DFT-PBE predicts that NiTaB [Cmcm, No. 63] has a formation enthalpy of -0.63 eV per atom. DFT-r2SCAN predicts that W2Ge [I4/mcm, No. 140] has a formation enthalpy of 0.34 eV per atom. r²SCAN+U+rVV10 predicts that ScMn3O6 [P1, No. 1] has a formation enthalpy of -2.45 eV per atom. DFT-PBE predicts that Co3Mn3Si2 [Im-3m, No. 229] has a formation enthalpy of -0.25 eV per atom. HSEsol predicts that SrBa2TeO6 [R-3, No. 148] has a formation enthalpy of -2.48 eV per atom. DFT-r2SCAN gives lithium orthotantalate [P2/c, No. 13] a formation enthalpy of -2.72 eV per atom. DFT-r2SCAN predicts that Ga2ZnCdPt2 [P4/nmm, No. 129] has a formation enthalpy of -0.51 eV per atom. DFT-r2SCAN gives Nb2HfB2C [Cmmm, No. 65] a formation enthalpy of -0.85 eV per atom. r²SCAN+rVV10 predicts that ordered ZnI0.5Cl0.5 [P3m1, No. 156] has a formation enthalpy of -0.62 eV per atom. r²SCAN+rVV10 predicts that Si2H6S [P42nm, No. 102] has a formation enthalpy of -0.12 eV per atom. r²SCAN+rVV10 gives Na2Au [I4/mcm] a formation enthalpy of -0.23 eV per atom. DFT-r2SCAN gives SrReN3 [R3m] a formation enthalpy of -0.61 eV per atom. DFT-r2SCAN predicts that CsCdAlTe3 [P1] has a formation enthalpy of -0.79 eV per atom. DFT-r2SCAN gives AlCu3Pt4 [I4/mmm, No. 139] a formation enthalpy of -0.46 eV per atom. DFT-r2SCAN gives GaRbF4 [I41/a, No. 88] a formation enthalpy of -2.96 eV per atom. DFT-r2SCAN predicts that MnSiB [Cmcm, No. 63] (non-spin-polarized) has a formation enthalpy of 0.02 eV per atom.